Computed values

AM05 run on ZrSiC2 [P3m1, No. 156], (0001) biaxial strain, ε = +1.2% finished: ΔE vs. the undeformed cell = 2.225 meV/atom, mean biaxial stress (tension positive) = 2.335 GPa
LDA run on orthorhombic cesium lead tribromide, under uniaxial strain of +2.4% in the [100] direction, other dimensions fixed finished: ΔE vs. the undeformed cell = 1.765 meV/atom, stress along the uniaxial loading direction (positive for tension) = 0.656 GPa
vdW-DF3-opt2 run on ReBa2H7 [Cm, No. 8], (001) biaxial strain, ε = -1.6% finished: ΔE vs. the undeformed cell = 1.785 meV/atom, mean biaxial stress (tension positive) = -1.222 GPa
Stillinger-Weber (force field) run on zinc sulphide [R3m, No. 160], +4.5% equibiaxial strain in (0001), other strain components zero finished: ΔE vs. the undeformed cell = 39.53 meV/atom, mean biaxial stress (tension positive) = 7.126 GPa
LDA run on ordered Sn0.0625Ge0.75Si0.1875 [P3m1, No. 156], (0001) biaxial strain, ε = +1.5% finished: ΔE vs. the undeformed cell = 5.366 meV/atom, mean biaxial stress (tension positive) = 2.533 GPa
AM05 run on In3GaAl2N6 [P3m1], -1.2% biaxial strain in the (0001) plane finished: ΔE vs. the undeformed cell = 3.806 meV/atom, mean biaxial stress (tension positive) = -3.866 GPa
PBEsol run on ordered HgSe0.4Te0.6 [R3m, No. 160], uniaxial strain ∥ [1-100]: +1.5% finished: ΔE vs. the undeformed cell = 0.736 meV/atom, stress along the uniaxial loading direction (positive for tension) = 0.544 GPa
r2SCAN run on RbNa2SbO4 [I-42m], +3% biaxial strain in the (001) plane, other dimensions held finished: ΔE vs. the undeformed cell = 10.59 meV/atom, mean biaxial stress (tension positive) = 3.070 GPa
SevenNet-l3i5 (machine-learned potential) run on AlSc2N3 [Immm, No. 71], uniaxial strain ∥ [010]: +2.4% finished: ΔE vs. the undeformed cell = 4.559 meV/atom, stress along the uniaxial loading direction (positive for tension) = 5.597 GPa
PBEsol run on ordered Sn0.125Si0.875 [R3m, No. 160], -3% equibiaxial strain in (0001), other strain components zero finished: ΔE vs. the undeformed cell = 26.62 meV/atom, mean biaxial stress (tension positive) = -6.947 GPa
r2SCAN run on Ba2NaKBr6 [R3, No. 146], +1.5% equibiaxial strain in (0001), other strain components zero finished: ΔE vs. the undeformed cell = 2.018 meV/atom, mean biaxial stress (tension positive) = 0.528 GPa
PBEsol run on trigonal silver dicyanamide (AgC2N3), uniaxial strain ∥ [1-100]: +1% finished: ΔE vs. the undeformed cell = 0.043 meV/atom, stress along the uniaxial loading direction (positive for tension) = 0.095 GPa
r2SCAN run on KTlI2 [R3m], +1.5% uniaxial strain along [11-20] finished: ΔE vs. the undeformed cell = 0.309 meV/atom, stress along the uniaxial loading direction (positive for tension) = 0.148 GPa
PBEsol run on chalcopyrite CuBSe2 [I-42d, No. 122], (100) biaxial strain, ε = -1.5% finished: ΔE vs. the undeformed cell = 3.484 meV/atom, mean biaxial stress (tension positive) = -2.273 GPa
LDA run on CdBe4S2Se3 [Imm2], +3% uniaxial strain along [010], other dimensions held finished: ΔE vs. the undeformed cell = 6.635 meV/atom, stress along the uniaxial loading direction (positive for tension) = 4.144 GPa
SevenNet-l3i5 (machine-learned potential) run on Mo3Nb5 [P4/mmm, No. 123], (100) biaxial strain, ε = +2% finished: ΔE vs. the undeformed cell = 8.767 meV/atom, mean biaxial stress (tension positive) = 3.931 GPa